{"formula": "Cs2CaF4(001) slab", "sg": "No. 139", "case": "14.7 Å slab", "xc": "vdW-DF3-opt2", "electron affinity [eV]": 1.20}
{"formula": "YScInAl", "sg": "P4mm", "case": "Ga substituting for In, 1 in 8", "xc": "PET-OMAD-S (machine-learned potential)", "energy of substitution [eV]": -0.16}
{"formula": "Ag2HgGeSTe3", "sg": "No. 8", "xc": "HSE06", "computed maximum bandgap in the neighbourhood of the Fermi energy [eV]": 0.730, "computed electronic gap between occupied and empty levels [eV]": 0.730}
{"formula": "Mg4Au6InHg", "sg": "No. 10", "xc": "r2SCAN", "ΔEf [eV/atom]": -0.43}
{"formula": "Mo2GaC MAX phase", "sg": "No. 194", "case": "Co(Mo) defect, substitution level 1/16", "xc": "r2SCAN", "density of states within about 0.4 eV of the Fermi energy [states/eV per atom]": 0.549}
{"formula": "La2ZnTiO6", "sg": "No. 14", "case": "Sc(La) defect, substitution level 1/8", "xc": "SOGGA11", "remark": "doubtful: it includes the strain energy of another functional's geometry", "energy of substitution [eV]": 0.75}
{"formula": "MgZn2P2(11-20) slab", "sg": "No. 164", "case": "9.8 Å slab", "xc": "WC", "electron affinity [eV]": 4.02}
{"formula": "ZrPt3Se5Te3", "sg": "No. 156", "case": "I(Se) defect (site 5 of 5), substitution level 1/15", "xc": "TM", "density of states within about 0.4 eV of the Fermi energy [states/eV per atom]": 0.370}
{"formula": "LaAg2Sn", "sg": "P63/mmc", "xc": "HSE06", "computed electronic band gap [eV]": 0.00}
{"formula": "Ti4C3O", "sg": "Cmmm", "case": "neutral O vacancy, 32-atom cell", "xc": "r2SCAN", "density of states within about 0.4 eV of the Fermi energy [states/eV per atom]": 0.301}
{"formula": "β-As2Te3", "sg": "R-3m", "xc": "HSE06+D3(BJ)", "computed maximum bandgap in the neighbourhood of the Fermi energy [eV]": 0.522, "computed electronic gap between occupied and empty levels [eV]": 0.522, "measured": "As2Te3 (amorphous): optical gap 0.82 eV (298 K, Tauc gap)"}
{"formula": "CrCo5(100) slab", "sg": "No. 12", "case": "3.7 Å slab", "xc": "r2SCAN", "net spin moment [μB per atom]": 1.90}
{"formula": "In3Ga2AlAs6", "sg": "Pmm2", "xc": "HSE06", "computed maximum bandgap in the neighbourhood of the Fermi energy [eV]": 0.957, "computed electronic gap between occupied and empty levels [eV]": 0.957}
{"formula": "Si2CGe", "sg": "No. 8", "case": "Ga(Si) defect (site 4 of 6), x_Ga = 5.56%", "xc": "r2SCAN", "density of states within about 0.4 eV of the Fermi energy [states/eV per atom]": 0.100}
{"formula": "K2TiBr4I2", "sg": "No. 12", "xc": "HSE12", "remark": "doubtful", "electron effective mass [m_e]": 2.14}
{"formula": "Zr3NiCu2Al3(10-10) slab", "sg": "No. 189", "case": "11.2 Å slab", "xc": "HSE06", "density of states within about 0.2 eV of the Fermi energy [states/eV per atom]": 0.341}
{"formula": "ordered Sc2Te0.75S0.25", "sg": "No. 107", "xc": "PBEsol", "V/N [Å^3/atom]": 23.6}
{"formula": "LiMnZrS4", "sg": "Imma", "xc": "MACE-MPA-0 (machine-learned potential)", "V/N [Å^3/atom]": 20.7}
{"formula": "HfZr4MoN6", "sg": "No. 156", "xc": "r2SCAN", "density of states within about 0.4 eV of the Fermi energy [states/eV per atom]": 0.395}
{"formula": "BaRh2Zn2(100) slab", "sg": "No. 139", "case": "9.0 Å slab", "xc": "HISS", "computed electronic band gap [eV]": 0.00}
{"formula": "Bi3Se3O", "sg": "No. 176", "case": "Bi(Se)[0] defect, supercell size: 28 atoms", "xc": "vdW-DF3-opt2", "remark": "doubtful", "density of states within about 0.4 eV of the Fermi energy [states/eV per atom]": 0.289}
{"formula": "InGaTe3", "sg": "No. 9", "xc": "HSE12s", "computed Eg (direct) [eV]": 1.438}
{"formula": "Y7Ni2TeSe", "sg": "No. 44", "xc": "r2SCAN", "V/N [Å^3/atom]": 25.6}
{"formula": "ordered PbSe0.8Te0.2(001) slab", "sg": "No. 71", "case": "10.9 Å slab", "xc": "HSE06", "computed electronic band gap [eV]": 0.48}
{"formula": "Zr2Co2Sn(100) slab", "sg": "No. 127", "case": "3.5 Å slab", "xc": "PBEsol", "surface energy σ [J/m^2]": 1.95}
{"formula": "La2FeAlO6", "sg": "No. 12", "case": "N(O) defect (5-fold site), x_N = 16.7%", "xc": "PBEsol", "remark": "doubtful", "total magnetic moment per cell [μB]": 4, "maximum site-projected spin moment [μB]": 2.713}
{"formula": "L12 Ni3Ge(111) slab", "case": "10.2 Å slab", "xc": "LDA", "work function φ [eV]": 5.24}
{"formula": "CaTiGe2O7", "sg": "No. 5", "case": "F(O) defect (site 2 of 4), substitution level 1/21", "xc": "r2SCAN", "energy of substitution [eV]": 0.47}
{"formula": "Ag2GaAl4(11-20) slab", "sg": "No. 166", "case": "6.0 Å slab", "xc": "r2SCAN", "surface energy σ [J/m^2]": 0.84}
{"formula": "MgZn2SSe2", "sg": "No. 119", "case": "V(Se)[0] defect, relative to the pure elements, supercell of 54 atoms", "xc": "r2SCAN", "ΔEf [eV]": 4.19}
{"formula": "Ta2RuAl3", "sg": "P63/mmc", "case": "(10-10) surface, 8.8 Å film", "xc": "r2SCAN+SOC", "density of states within about 0.2 eV of the Fermi energy [states/eV per atom]": 0.582}
{"formula": "Ag2CuSnTe4(100) slab", "sg": "No. 121", "case": "15.3 Å slab", "xc": "PBEsol", "surface energy σ [J/m^2]": 0.48}